First-principles data

DFT (PBEsol) run on strontium gallium niobium oxide (Sr2GaNbO6) (space group Fm-3m) (remark: without LO-TO splitting) finished: highest phonon wavenumber at q = 0 (without LO–TO splitting) = 841 cm^-1
PET-OMAD-S+D3(BJ) (machine-learned potential) run on NOClF4 (space group I4cm), pressurized to 3 GPa (remark: without LO-TO splitting) finished: highest phonon wavenumber at q = 0 (without LO–TO splitting) = 2229 cm^-1
DFT (r2SCAN) run on sodium lutetium niobium oxide (NaLu2NbO6) (space group R3) (remark: without LO-TO splitting) finished: highest phonon wavenumber at q = 0 (without LO–TO splitting) = 700 cm^-1
rVV10 run on titanium niobium telluride (Ti2NbTe2) (space group I4/mmm) (remark: without LO-TO splitting) finished: highest phonon wavenumber at q = 0 (without LO–TO splitting) = 244 cm^-1